| Crystal | Space group | System | Method | Remark | Result |
|---|---|---|---|---|---|
| Li4I3Cl | Pm-3m | - | PET-OMAD-S (machine-learned potential) | - | bulk modulus B 25 GPa |
| Rb2KAsF6 | Fm-3m | - | r2SCAN | - | heat of formation -2.7 eV per atom |
| SnHf$_{2}$SiO$_{8}$ | I$\bar{4}$m2, tetragonal | neutral tin vacancy defect, 48-site supercell, all Δμ = 0 relative to the elemental phases | optB88-vdW | doubtful: it includes the strain energy of another functional's geometry | formation enthalpy 9.8 eV |
| ScInGa2O6 | P-3m1 | (10-10) surface, 8.6 Å film | PBE | - | CBM depth below vacuum 4.5 eV |
| MoW$_{2}$N$_{3}$ | P3m1, trigonal | indium-for-molybdenum substitution (site 2 of 2), site fraction 1/8 | PBE | - | lattice constant a 2.951 Å; lattice constant c 19.15 Å; average bond length at the dopant site (4 nearest neighbors) 2.337 Å; relative change in volume per atom 1.521 % |
| WMoSi$_{4}$ (100) surface | Cmmm, orthorhombic | thickness t = 6.8 Å | r2SCAN | - | work function φ 4.2 eV |
| Ga6N5P | Cm | O substituting for N (site 3 of 5), 1 in 10 | r2SCAN | - | substitution energy -1.1 eV |
| MgSnN2 | R3m | (11-20) surface, 6.8 Å film | HSE06 | - | ionization potential (IP) 5.8 eV |